First-principles data

formula	case	functional	remark	result
self-trapped holes (a peroxide at charge +2) in amorphous In-Ga-Zn oxide (In:Ga:Zn = 2:1:3)	-	DFT-HSE06	a learned potential made the glass; not checked against measurements, and a related check on crystals missed	s.d. of the (+2/0) transition energy level across sites at the valence band maximum (VBM) 0.18 eV
Cu substituting for Si at the coincidence interface of tetragonal MoSi2(110) with Si-terminated 3C-SiC(111)	one solute per 0.71 nm² of interface, lattice-matched at 4:9 surface cells with a 0.1° twist, mismatch strain of -2% and -2.3% taken up by SiC	DFT-r2SCAN	this method missed its lab check; an idealized interface, with no sites tried inside the SiC; includes a transfer of charge that parted faces wouldn't have	Rice-Wang ΔW_sep per solute, solute retained on the cleaved SiC surface (< 0 embrittling) 0.40 eV; ΔW_sep/A, solute on the SiC fracture surface 0.09 J m-2
Ge(111) with every top Ge atom bearing a single H	etch step (*Ge)GeH3 + H(g) → *Ge• + GeH4(g) (H• breaking the last Ge-Ge back bond), 1.25 nm² supercell	HSE06-D3(BJ)//r²SCAN+rVV10	this method missed its lab check on barriers; no saddle was found; semilocal DFT tends to lower or remove radicals' barriers	overall barrier including desorption (largest rise from any state to a later one) 0.28 eV
otherwise clean Si0.5Ge0.5(001)-2×1, strained to the lattice of Si (−2.0%)	reaction Si2H5* → SiH2* + SiH3* (decomposition of an adsorbed fragment; the group's SiH3 moves to a surface Si atom that is two bonds from its site, and its Si atom bonds to a surface Ge atom that is two bonds from its site) at the two atoms of one dimer (Si-Si2H5 and Si-H), 2.36 nm² cell	transition-state theory on HSE06-D3(BJ)//r²SCAN+rVV10	r2SCAN+rVV10 missed its lab check on barriers; a lower path may exist; one random arrangement of the alloy; the reference surface isn't in its lowest form	log10(k/s⁻¹) from the start of the reaction path at 400 °C -0.8; log10(k/s⁻¹) from the start of the reaction path at 600 °C 2.5; log10(k/s⁻¹) from the start of the reaction path at 800 °C 4.5; log10(k/s⁻¹) from the start of the reaction path at 1000 °C 5.9